trigonal CaPt3B (No. 162), neutral Ar_i, supercell size: 30 atoms, reference: pure elements / r2SCAN+SOC (remark: doubtful: it includes the strain energy of another functional's geometry) / defect formation enthalpy ΔH_f 7.00 eV
tetragonal Rb2TeI6, neutral V_I (5-fold site), supercell size: 36 atoms, reference: pure elements / PET-OMat-S (machine-learned potential) / defect formation enthalpy ΔH_f 1.07 eV
Sr2PbO4-type Cd2SnO4, Al_Sn, substitution level 1/4 / r2SCAN / cell parameter a 5.554 Å / lattice constant b 9.858 Å / cell length c 3.153 Å / ⟨d_NN⟩ (dopant site, 6-fold coordination) 1.957 Å / relative change in mean atomic volume -2.786 %
T-YTaO4 / r2SCAN (remark: doubtful) / directionally averaged hole effective mass (harmonic mean) 2.090 m_0
tetragonal Hg2GeSiP4 (No. 82), Te_P, substitution level 1/20 / r2SCAN+rVV10+SOC (remark: doubtful: it includes the strain energy of another functional's geometry) / substitution energy E_sub 1.29 eV
triclinic Hf3Zr9Mo3C13F2 (No. 1), pair in the far arrangement / PBEsol (remark: doubtful: the cell, or its vacuum, may be too small for this result) / pair interaction energy (negative = attractive) -0.514 eV
tetragonal PdAu2In (No. 123) / HISS / density of states N(E) averaged over approximately E_F ± 0.4 eV 0.316 states/eV per atom
monoclinic NiCu2Al2 (No. 8), (010) facet, 7.1 Å thin film / PBEsol / work function Φ 4.51 eV
rhombohedral Cd3HgZnS5 (No. 160), (11-20) facet, 6.1 Å thin film / PBEsol / IP 5.82 eV
Y6AsBi5 (C2/m) / TM / density of states N(E) averaged over approximately E_F ± 0.4 eV 0.177 states/eV per atom
LaMnSbO6 (P312), (11-20) surface, 10.2 Å film / PBEsol / E_vac − E_CBM 5.03 eV
tetragonal CsRb3Sr4Sb4 (No. 107) / PBEsol / average electron effective mass 0.22 m_0